With r2SCAN meta-GGA, we obtain for the (11-20) surface of MoMnGaC [P-3m1] (4.4 Å film) an average DOS within approximately ±0.2 eV of the Fermi level of 0.433 states/eV per atom, a spin polarisation near the Fermi level of -3.09 % and a highest spin magnetic moment among all atomic sites of 3.130 μB.

Calculations on Co₅Pt₂Pd [No. 160] with EAM (force field) yield an incompressibility of 195 GPa.

Calculations on the (100) surface plane of Fr₂WOCl₅ [No. 107] (14.3 Å thick film) with HISS yield an average DOS within approximately ±0.2 eV of the Fermi level of 0.525 states/eV per atom.

With HSE06 hybrid DFT, we obtain for the (101̄1) surface plane of beta-ThSi₂ (10.7 Å thick film) (remark: doubtful) an average DOS within approximately ±0.2 eV of the Fermi level of 0.504 states/eV per atom.

Calculations on a (001)-oriented film of Au₅Cu₄ (t ≈ 7 Å, outermost Au atoms replaced with Ag) with DFT (PBEsol) yield an electron work function of 4.4 eV.

Calculations on TaNbN [No. 8] with DFT (PBEsol) yield a volume of 13 A^3/atom.

With rev-vdW-DF2, we obtain for an atomically thin sheet of ordered GeS₀.₅Se₀.₅ [No. 26] (1 monolayer) an electron affinity of 3.5 eV.

Calculations on aluminum replacing silicon in NaInSi₂O₆ [No. 15] (substituted fraction x = 1/8) with PET-OMat-S (machine-learned potential) yield a ΔE_sub of 1.5 eV.

Calculations on a neutral S interstitial in Cd5S3Se2 [C2] (30-atom cell) with DD-r2SCANH yield a theoretical largest energy gap near the Fermi level of 1.976 eV and a theoretical energy separation between the highest filled and lowest empty states of 1.976 eV.

With DFT (PBEsol), we obtain for a neutral vacant gold site (site 2 of 2) in SrAuAs [No. 187] (36-site supercell) an average DOS within approximately ±0.4 eV of the Fermi level of 0.137 states/eV per atom.

Calculations on the (100) surface plane of Co₂Ni₃Al₂ [No. 12] (3.7 Å thick film) with HSE06 hybrid DFT yield an average DOS within approximately ±0.2 eV of the Fermi level of 0.236 states/eV per atom and a spin polarisation near the Fermi level of 28.04 %.

Calculations on Sr2ScBiO6 [R-3] with SOGGA yield a volume of 14 A^3/atom.